Within PET-OMat-S (machine-learned potential), Ca2InSn [P4/mmm] is found to have an elastic stiffness constant C44 of 28.48 GPa, a VRH Poisson's ratio of 0.180, a polycrystalline P-wave velocity of 3.953 km s⁻¹, a vt (polycrystal) of 2.469 km s⁻¹ and a Debye temperature ΘD from the average sound velocity of 265.6 K.